| crystal | symmetry | theory | remark | B0 [GPa] | observed |
|---|---|---|---|---|---|
| C1 N4 Nb4 Ti1 | R3m, #160 | PET-OMat-S (machine-learned potential) | - | 273 | - |
| Re1 S1 Te1 | P-3m1, #164 | PBE+D3(BJ) | - | 55 | - |
| Ba1 Nb2 O6 Sr1 | Fm-3m, #225 | SevenNet-l3i5 (machine-learned potential) | - | 169 | - |
| post-perovskite calcium ruthenium trioxide | - | SevenNet-0 (machine-learned potential) | - | 143 | - |
| Ag (silver) | - | r2SCAN meta-GGA | - | 104 | bulk modulus 105 GPa (adiabatic) |
| zincblende aluminum phosphide | - | TPSS | - | 86 | bulk modulus 95 GPa |
| Pt1 Y2 Zn1 | P4/mmm, #123 | DFT (PBE) | - | 78 | - |
| Co1 Ir7 Sc4 | C2/m, #12 | MACE-MPA-0 (machine-learned potential) | - | 212 | - |
| Cd1 S1 Te3 Zn3 | Pm, #6 | Stillinger-Weber (force field) | - | 60 | - |
| C1 Ca4 I2 S1 | C2/m, #12 | DFT (PBE) | - | 37 | - |
| rocksalt hafnium nitride | Fm-3m, #225 | DFT (PBEsol) | - | 294 | bulk modulus 260 GPa |
| Al2 B1 Ga1 N4 | P3m1, #156 | DFT (PBEsol) | - | 218 | - |
| Mo7 N8 W1 | P3m1, #156 | DFT (PBEsol) | - | 370 | - |
| Ge2 Hf1 O8 Zr1 | I-4, #82 | SevenNet-0 (machine-learned potential) | - | 208 | - |
| Cd2 Mg1 O6 Zn3 | C222, #21 | DFT (PBE) | - | 113 | - |
| Cu2In2SeS3 | C2 | DFT (PBEsol) | - | 73 | - |
| Ca1 O6 Ru2 Sr1 | Imm2, #44 | SevenNet-0 (machine-learned potential) | - | 158 | - |
| O9 Re1 W2 | Cmmm, #65 | PET-OMAD-S (machine-learned potential) | - | 182 | - |
| As2 In4 N1 P1 | P-42m, #111 | PET-MAD-S 1.6 (machine-learned potential) | - | 72 | - |
| zincblende zinc oxide | - | DFT (PBEsol) | - | 147 | ZnO (zincite, P63mc): bulk modulus 139.4 GPa (polycrystal, 298 K, adiabatic, 99% dense, ultrasonic interferometry) |
| Si (silicon) | - | MACE-MPA-0 (machine-learned potential) | - | 86 | bulk modulus 97.9 GPa (298 K, adiabatic, Voigt-Reuss-Hill average) |
| Ca2TiSnO6 | Fm-3m | rigid-ion Morse (force field) | doubtful: the cell is unstable against strain in DFT | 168 | - |
| ScZnGe | P-62m | PET-OMat-S (machine-learned potential) | - | 85 | - |
| Co1 Fe1 Pd1 Rh1 | Pmmm, #47 | PET-OMat-S (machine-learned potential) | - | 148 | - |